Computed values

formula & space group & theory & V/N [A^3/atom] \\
\hline
Tl2AlGaS4 & I-42m & r²SCAN+SOC & 24.8 \\